Pb9SnBi2 (P4/mmm) / DFT (PBEsol) (remark: doubtful: the k-mesh, or the interpolation on it, may be too coarse) / density of states N(E) averaged over approximately EF ± 0.4 eV 0.501 states/eV per atom
Ag5FBr4 (I4/mmm) / B3LYP / theoretical band gap 1.74 eV
WCo2 (Fd-3m) / PBEsol+SOC / net magnetization 0.28 μ_B/atom
SrPd2Si2 (P4/nmm) / DFT (PBEsol) / average volume per atom 18.1 Å^3/atom